With r2SCAN+rVV10//rev-vdW-DF2, we obtain for the loss of one H atom from adsorbed CH₃OH to the Ru(0001) surface, leaving CH₂OH* and H*, at an oxygen precoverage of 11.8 atoms per nm² (in-plane cell area 1.02 nm²) (remark: not checked against measurements) a reaction energy relative to isolated adsorbed species, without coadsorbate interactions of 0.73 eV.
Calculations on the etch step *Ni + *Br → NiBr(g) (the Ni is an adatom, and takes Br from the terrace) on NiAl(110) with 1.1 Br per nm² on the terrace (surface area of 0.92 nm² per cell) with RPBE//r2SCAN+rVV10 (remark: not checked against measurements; another form of the site takes a further ligand with no barrier) yield a ΔE to the adsorbed final state, prior to desorption of -0.49 eV.
Calculations on the reaction Rh(MeCp)* → Rh* + (MeCp)* on Rh(100) with rev-vdW-DF2 (remark: this method puts whole depositions too far uphill; a ligand is bound by another atom than usual; an adsorbate's ring lies on the surface, and has nearly left its metal) yield a reaction energy relative to isolated adsorbed species, without coadsorbate interactions of -0.16 eV.
With rev-vdW-DF2, we obtain for the ε-TaN(101̄1) surface reaction Ta(CH₃O)₄(NH)(ad) + H(ad) → Ta(CH₃O)₃(NH)(ad) + CH₃OH(ad) (N termination) (remark: this method puts whole depositions too far uphill) a reaction energy relative to isolated adsorbed species, without coadsorbate interactions of 0.65 eV.
Calculations on the reaction Al-N + NH3 → Al-NH2 + H-N of one molecule with one Al-N bond in Al₃O₃N in the amorphous state (minimum encountered when sampling such bonds) with PBE0-D3(BJ) on r2SCAN+rVV10 geometries (remark: the same calculation in r2SCAN+rVV10 missed its lab check on reaction energies; a learned potential made the glass; the search is unsure in glasses with a metal; the attacked bond doesn't fully break) yield a reaction energy relative to the gas-phase molecule and the pristine glass (negative = exothermic) of -1.08 eV.
Calculations on dissociation of adsorbed CHCHCHCHC into adsorbed CHCHCHC and CH on Al/Cu-terminated η2-CuAl(001) (axis setting b < c < a) with rev-vdW-DF2 (remark: not checked against measurements) yield a reaction energy relative to isolated adsorbed species, without coadsorbate interactions of 0.42 eV.
Calculations on the reaction Zr(N(CH3)2)2(Cp)* → Zr(N(CH3)2)(Cp)* + N(CH3)2* on Al-terminated D023-ZrAl3(110) with r2SCAN+rVV10//rev-vdW-DF2 (remark: this method puts whole depositions too far uphill) yield a reaction energy relative to isolated adsorbed species, without coadsorbate interactions of -0.81 eV.
Calculations on Cl abstraction by adsorbed Al(N(CH₃)₂)3 from CuCl* to form Al(N(CH₃)₂)3Cl* and Cu* over θ phase CuAl₂(101) terminated by Al and Cu with rev-vdW-DF2 (remark: this method puts whole depositions too far uphill; the surface itself rearranges) yield a reaction energy relative to isolated adsorbed species, without coadsorbate interactions of -0.14 eV.
Calculations on the etch step (*Si)SiCl3 → *SiCl + SiCl2(g) (SiCl2 leaving; once the site has reacted with 2 Cl2) on Si0.5Ge0.5(100)-(2×1), with one Cl on each dimer atom (at the Si that starts bonded to Cl at 2.05, Cl at 2.05, Cl at 2.06 and Si at 2.46 Å, whose 2.06 Å bond breaks, whose 2.46 Å bond breaks, 1.22 nm² cell) with RPBE//r2SCAN+rVV10 (remark: not checked against measurements; includes the strain of a crowded layer; may include the relief of strain in an etched pit; one random arrangement of the alloy) yield a reaction energy, products adsorbed (before desorption) of 0.10 eV.
With optB88-vdW//rev-vdW-DF2, we obtain for the reaction CO* → C* + O* on Si-terminated HfSi(210) (axes b < c < a) (remark: not checked against measurements; the surface itself rearranges) a reaction energy relative to isolated adsorbed species, without coadsorbate interactions of -1.12 eV.
With rev-vdW-DF2, we obtain for the reaction Ti(N(CH3)2)3(Cp)* → Ti(N(CH3)2)3* + (Cp)* on Si/Ti-terminated C54-TiSi2(131) (axes a < b < c) (remark: this method puts whole depositions too far uphill; an adsorbate's ring lies on the surface, and has nearly left its metal) a reaction energy relative to isolated adsorbed species, without coadsorbate interactions of -2.75 eV.
With r2SCAN+rVV10, we obtain for the etch step *Pd + *Br → PdBr(g) (the Pd is an adatom, and takes Br from the terrace) on Pd(111) with 1.0 Br per nm² on its terrace (1.05 nm² cell) (remark: not checked against measurements; r2SCAN+rVV10's magnetism here may be an artefact; the open-shell product is less sure) a ΔE_r for forming the separated products of 3.61 eV and a desorption energy (E_des) of the gas-phase product of 3.60 eV.
With optB88-vdW//rev-vdW-DF2, we obtain for the reaction Hf(N(CH3)2)2(NH2)(Cp)* → Hf(N(CH3)2)2Cp(NH)* + H* on Hf/N-terminated HfN(100) (remark: this method puts whole depositions too far uphill) a reaction energy relative to isolated adsorbed species, without coadsorbate interactions of -0.71 eV.
With optB88-vdW//rev-vdW-DF2, we obtain for SiH₃N(C(CH₃)(NCH₃))(CH₃)(ads) → SiH₂N(C(CH₃)(NCH₃))(CH₃)(ads) + H(ads) on NiSi(010) with Ni/Si termination (axes b < a < c) (remark: not checked against measurements) a reaction energy relative to isolated adsorbed species, without coadsorbate interactions of -0.92 eV.
With RPBE//rev-vdW-DF2, we obtain for H₂O(a) → OH(a) + H(a) on the Ir(100) facet (remark: not checked against measurements) a reaction energy relative to isolated adsorbed species, without coadsorbate interactions of -0.27 eV.
Calculations on the reaction Ru(Me-amd)2* → Ru(CH3NC(CH3)NCH2)(Me-amd)* + H* on Al/Ru-terminated RuAl(110) (Me-amd: N,N'-dimethylacetamidinate) with optB88-vdW//rev-vdW-DF2 (remark: this method puts whole depositions too far uphill) yield a reaction energy relative to isolated adsorbed species, without coadsorbate interactions of -0.20 eV.
Calculations on the etch step (*Si)3SiCl + Br2(g) → (*Si)2SiBrCl + *SiBr (Br2 breaking the Si-Si back bond) on Si(111):Cl with one Cl per top Si (surface area of 1.15 nm² per cell) with RPBE//r2SCAN+rVV10 (remark: not checked against measurements; a ligand bridges two atoms, which the equation doesn't show; other bonds change too) yield a ΔE_rxn (separated reactants → product) of 4.34 eV.
Calculations on the reaction Si2H6* → 2 SiH3* on Co/Si-terminated CoSi(100) precovered with 1.9 (Cp) per nm² (in-plane cell area 1.56 nm²) with rev-vdW-DF2 (remark: not checked against measurements; it may split as it lands) yield a reaction energy relative to isolated adsorbed species, without coadsorbate interactions of -0.36 eV.
Calculations on the elementary step cyclo[CH(SiI₃)CHCHCHCH]* → C5H5* + SiI₃* on Si-terminated ZrSi₂(021) (axes c < a < b) with optB88-vdW//rev-vdW-DF2 (remark: not checked against measurements) yield a reaction energy relative to isolated adsorbed species, without coadsorbate interactions of -0.59 eV.
Calculations on the elementary step Ti(CH₃)Cl₃* → Ti(CH₂)Cl₃* + H* at the Si/Ti-terminated (0001) surface of Ti₅Si₃ with RPBE//rev-vdW-DF2 (remark: this method puts whole depositions too far uphill; the program warned about an electronic state) yield a reaction energy relative to isolated adsorbed species, without coadsorbate interactions of -0.76 eV.
With HSE06-D3(BJ)//r2SCAN+rVV10, we obtain for the etch step F2(g) → 2 F (near the surface, with no covalent bond to it), with none of the surface's bonds parted, where those two aren't free atoms, but lie 1.9 Å apart as the molecule's anion (the first reaction of F2 near the C-C dimer bond of (*C)2(*CH)CH) on diamond(100)-2×1 with two H per surface dimer, one on each atom (surface area of 1.01 nm² per cell) (remark: not checked against measurements; its electronic state is in doubt; the gas has taken charge in one state, which semilocal DFT tends to put too low) a ΔE_rxn (separated reactants → product) of 0.32 eV.
With r2SCAN+rVV10, we obtain for the reaction O-H* + (O)2MoCl3* → (O)3MoCl2* + HCl (later ligand exchange; following O-H* + MoCl5 → O-MoCl4* + HCl and then O-H* + O-MoCl4* → (O)2MoCl3* + HCl; the grafted Mo is bonded to two O and one OH of the surface) on hydroxyl-terminated α-Al₂O₃(0001), 15.3 bridging OH per nm² (A = 1.37 nm² per surface cell) (remark: not checked against measurements) a ΔE to the non-interacting products (reaction energy) of 1.11 eV, a reaction energy to the separated products at the best site found of 1.03 eV, an energy change of reaction up to the adsorbed products of 0.58 eV and an E_des of the gaseous product of 0.53 eV.
Calculations on the dissociation CH₃* → CH₂* + H* on the mixed Al/Rh-terminated RhAl(110) surface precovered with 7.9 CH₃ per nm² (in-plane cell area 1.01 nm²) with rev-vdW-DF2 (remark: not checked against measurements) yield a reaction energy relative to isolated adsorbed species, without coadsorbate interactions of 0.26 eV.
With rev-vdW-DF2 on r2SCAN+rVV10 geometries, we obtain for the reaction Mg-O + NH3 → Mg-NH2 + H-O of one molecule with one Mg-O bond in MgSiO₃ in the amorphous state (one 1.97 Å bond, chosen for its low-lying saddle point, between the attacked Mg (bonded to 4 O) and the leaving O (bonded to 1 Si and 2 Mg, at 91° and 141° to the bond)) (remark: the same calculation in r2SCAN+rVV10 missed its lab check on reaction energies; a learned potential made the glass; other bonds change too; the search is unsure in glasses with a metal; the attacked bond doesn't fully break) a reaction energy relative to the gas-phase molecule and the pristine glass (negative = exothermic) of 0.05 eV.